Calculated properties

Within DFT-r2SCAN, the point defect Br_S in tetragonal ordered Mg0.5Hg0.5S (I-42d, No. 122) (substituted fraction x = 1/16) is found to have a ΔE_sub of 0.6 eV. Within DFT (LDA), a monoclinic Ni2Si2TiW(010) slab (P21/m, No. 11) (film thickness 7.2 Å) (remark: doubtful: it includes the strain energy of another functional's geometry) is found to have a surface energy γ of 3.0 J/m². Ce2GeBr2 (P-3m1) was studied in r2SCAN+D3(BJ) (remark: doubtful: the cell isn't fully relaxed), where its electronic DOS in a window of about ±0.4 eV centered on the Fermi energy equals 1.582 states/eV per atom, its spin polarization near E_F equals 93.39 % and its highest spin moment of any atom equals 0.929 μ_B. A sheet of Hf4SSe6Te (Cm) (2 layers) was studied in HSE06+D3, where its E_vac − E_VBM equals 5.6 eV. an orthorhombic HLa2LiO3(010) slab (Immm, No. 71) (film thickness 7.5 Å) was studied in DFT-HSE06, where its surface energy γ equals 0.9 J/m². The point defect As_Te (site 2 of 3) in monoclinic tantalum ditelluride (C2/m, No. 12) (substituted fraction x = 1/18) was studied in HSE06+D3(BJ) (remark: doubtful: the cells may differ in a second way, such as a distortion that only some of them made, so their differences needn't come from the stated change), where its electronic DOS in a window of about ±0.4 eV centered on the Fermi energy equals 0.272 states/eV per atom. Within r2SCAN+SOC, La3Y2 (R-3m) is found to have an electronic DOS in a window of about ±0.2 eV centered on the Fermi energy of 1.386 states/eV per atom. Within r2SCAN-L, a sheet of W2Mo3Se10 (Cm) (2 layers) is found to have an E_vac − E_VBM of 5.1 eV. Within DFT-PBEsol, a tetragonal CoNi4Pt4(100) slab (I4/mmm, No. 139) (film thickness 7.9 Å) is found to have a surface energy γ of 2.5 J/m². The (001) surface of PtCu2 (I41/amd) (22.3 Å film) was studied in HSE12s, where its work function Φ equals 5.3 eV. Within OFR2, a (010) slab of orthorhombic strontium orthogermanate (Sr2GeO4) (Fddd, No. 70) (film thickness 10.4 Å) is found to have an E_vac − E_CBM of 2.3 eV. The point defect In_Sn (site 2 of 3) in trigonal ordered Sn0.75Ge0.25S0.75Se1.25 (P3m1, No. 156) (substituted fraction x = 1/12) was studied in r2SCAN+rVV10, where its ΔE_sub equals 0.4 eV. Within DFT-PBEsol, the point defect Cd_Ga in B1 gallium nitride (substituted fraction x = 1/27) is found to have a lattice constant a of 4.240 angstrom, a mean dopant–neighbour distance over the 6 closest atoms of 2.249 angstrom and a change in average atomic volume of 1.506 %. Within DFT-HSE06, the point defect Ge_In (next to 3 As and 1 P) in trigonal Al4As3In2P3 (P3m1, No. 156) (substituted fraction x = 1/8) is found to have a computed energy gap between occupied and unoccupied states of 0.000 eV. Within r2SCAN+SOC, a L21 InPd2Sc(110) slab (film thickness 4.6 Å) is found to have a work function Φ of 3.8 eV. Within DFT-HSE06, the point defect Sn_Mg in spinel magnesium orthosilicate (substituted fraction x = 1/16) is found to have a lattice constant a of 8.144 angstrom, a mean dopant–neighbour distance over the 6 closest atoms of 2.310 angstrom and a change in average atomic volume of 3.166 %. Within DFT-HSE06, a tetragonal Ga4V2Zr(101) slab (I4/mmm, No. 139) (film thickness 4.0 Å) is found to have an electronic DOS in a window of about ±0.2 eV centered on the Fermi energy of 0.732 states/eV per atom. Within WC, an orthorhombic Cr2MnO8W(010) slab (Cmmm, No. 65) (film thickness 9.6 Å) (remark: not the ground state) is found to have an electronic DOS in a window of about ±0.2 eV centered on the Fermi energy of 0.265 states/eV per atom, a spin polarization near E_F of 80.51 % and a highest spin moment of any atom of 3.225 μ_B. a tetragonal PdV(110) slab (P4/mmm, No. 123) (film thickness 5.6 Å) was studied in DFT-HSE06, where its work function Φ equals 4.3 eV. a tetragonal Ag8Al(100) slab (I4/mmm, No. 139) (film thickness 17.1 Å) was studied in DFT-PBEsol, where its work function Φ equals 4.3 eV. a tetragonal AgPd2Sc2(100) slab (P4/mbm, No. 127) (film thickness 11.0 Å) was studied in PET-OMAD-S (machine-learned potential), where its surface energy γ equals 1.5 J/m². orthorhombic BaO2Pb (Pmc21, No. 26) was studied in vdW-DF-C09 (remark: doubtful: it includes the strain energy of another functional's geometry), where its E_mix (ref. PbO and BaO, both Pbcm) equals -52.22 meV atom⁻¹. Within DD-r2SCANH, the neutral point defect v_Si in tetragonal CaCu2S4Si (I-42m, No. 121) (32 atoms/cell) is found to have a computed largest energy gap near the Fermi level of 1.908 eV, a total spin moment per cell of 3.998 μ_B and a highest spin moment of any atom of 0.263 μ_B. Within SG4, I substituting for S (3-fold site) in AgPbAsS3 (P21/c) (1 in 12) (remark: doubtful) is found to have a computed largest energy gap near the Fermi level of 0.560 eV.